Computed values

Al3 V5 (No. 119), (100) facet, 5.5 Å thick film; r2SCAN; surface energy 2.43 J/m2
Ag2 Cd1 Ge1 Se2 Te2 (No. 42); r2SCAN; formation energy -0.27 eV/atom
Ni1 Rh4 (No. 71), (001) facet, 13.2 Å thick film; r2SCAN; surface energy 2.57 J/m2
Mo4 S1 Se2 Te5 (No. 8), v_Mo× (site 1 of 4), 24-atom supercell, elemental reference states; HSE06 (remark: doubtful: it includes the strain energy of another functional's geometry); formation energy 3.65 eV
Co5 Ni3 Si4 (No. 6); HSE06; density of states within about 0.4 eV of the Fermi level 0.407 states/eV per atom
Al1 As3 In2 (No. 36); HISS; volume 26.0 Å³/atom
Ba3SiO (Imma); optB86b-vdW; calculated gap between filled and empty levels 0.000 eV
Ag1 In1 Pd2 Sc4 (No. 166); HISS; density of states within about 0.4 eV of the Fermi level 0.486 states/eV per atom
Sc2Cu2Bi (P4/mbm), neutral Sc vacancy, 30-atom cell; HSE06; density of states within about 0.4 eV of the Fermi level 0.441 states/eV per atom
ordered Ba₀.₅Sr₀.₅ (No. 227), (001) facet, 9.6 Å thick film; HSE06 (remark: doubtful: it includes the strain energy of another functional's geometry); surface energy 0.31 J/m2
ordered Ba₀.₅Sr₀.₅Hg₂ (No. 216); r2SCAN+rVV10 (remark: doubtful: it includes the strain energy of another functional's geometry); formation energy -0.44 eV/atom
Ni3GaTe2 (P63/mmc), sheet, 4 layers; r2SCAN+rVV10; cleavage energy 0.47 J/m2
In2 Pd1 Pt2 Sn1 Y3 (No. 38); mBEEF (remark: doubtful); density of states within about 0.2 eV of the Fermi level 0.462 states/eV per atom
Ba3MnSb2O6 (P-3m1); PBEsol; calculated band gap 0.00 eV
Fe1 Ir1 Pt6 (No. 139), (100) facet, 5.8 Å thick film; PBEsol; density of states within about 0.2 eV of the Fermi level 1.370 states/eV per atom; spin polarisation near the Fermi level 11.35 %; largest spin moment on one atom 3.280 μB
Al1 Ta2 W1 (No. 123); LDA; density of states within about 0.4 eV of the Fermi level 0.610 states/eV per atom